Calculations on Ge at the P position in FePI (Pmn21, No. 31) (1 in 8) with PBEsol (remark: doubtful: the moment doesn't fit the electron count, so bands are partly filled on this k-mesh) yield a net spin moment of the cell of 0.852 μB and a largest spin moment on one atom of 0.290 μB. Calculations on TiCoGe (titanium cobalt germanide) (P-62m, No. 189) with PBEsol yield a net magnetic moment of 0.05 μB per atom. Calculations on a two-dimensional structure of ordered MoSeS0.5Te0.5 with LAK yield an ionization potential of 5.38 eV. With SCAN, we obtain for Nb2MoW3 (P3m1) (remark: doubtful: it includes the strain energy of another functional's geometry) an energy of mixing from NbMo2 and NbW2 in the P-3m1 structure of -1.133 meV/atom. With WC, we obtain for the (001) surface of HfTa2Si6 (hafnium tantalum silicide) (C222, No. 21) (6.6 Å film) (remark: doubtful: it includes the strain energy of another functional's geometry) a surface energy of 2.63 J/m². With r2SCAN, we obtain for a neutral Al vacancy (next to 9 Al and 3 Cd) in Cd-Al compound CdAl4 (R-3m, No. 166) (35-atom cell) (remark: doubtful) a density of states within about 0.4 eV of the Fermi level of 0.356 states/eV per atom. Calculations on the (010) ordered Ga0.6Al0.4P0.8As0.2 surface (Cm, No. 8) (7.8 Å film) with HSE06@PBE yield an ionization potential of 5.89 eV. With LDA, we obtain for Hg at the Ga position in CrGaS2Br2 (Pmm2, No. 25) (25% Hg) a net spin moment of the cell of 11 μB and a largest spin moment on one atom of 3.075 μB. With PBE, we obtain for ordered Ga0.5Al0.5P0.5Sb0.5 (P3m1, No. 156) (remark: doubtful) an elastic constant C44 of 27.83 GPa, a Poisson's ratio (Hill average) of 0.265, a Vickers hardness (empirical estimate) of 4.734 GPa, a longitudinal speed of sound in a polycrystal of 4.909 km/s, a transverse speed of sound in a polycrystal of 2.775 km/s and an elastic Debye temperature of 312.5 K. With PBEsol, we obtain for the (11-20) ordered ZnSe0.2Te0.8 surface (R3m, No. 160) (6.4 Å film) a surface energy of 0.35 J/m². Calculations on the (010) surface of Sc2TiSiO7 (Cm) (8.7 Å film) with PBEsol yield an ionization potential of 6.41 eV. Calculations on the (11-20) surface of Ir-Cu compound IrCu (R-3m, No. 166) (6.7 Å film) with r2SCAN yield a work function of 4.70 eV.